Simulation summary

| formula | method | remark | Em of interstitial H along [1-10] [eV] | Em of interstitial H along [11-4] [eV] |
|---|---|---|---|---|
| H grain-boundary diffusion in bcc Mo, Σ9 (221)/[1-10] symmetric tilt boundary | RPBE | the same calculation in r2SCAN missed its lab check | 0.50 | 0.67 |